First-principles data

At the HSE06 on r²SCAN+rVV10 geometries level, a free-standing HfO2 slab (parent phase: non-polar orthorhombic Pbcn, orientation: (001), cation layers: 6) (hkl in the 4.9 × 5.7 × 5.2 Å cell setting, 2 H2O/28 Å² adsorbed on each face) (remark: the same calculation in r2SCAN+rVV10 missed its lab check) shows a γ_surf (mean of both faces, relative to the crystal and free H2O at 0 K) of -0.15 J/m² and a binding energy per adsorbed H2O relative to the pristine film (negative for favorable binding) of -1.566 eV.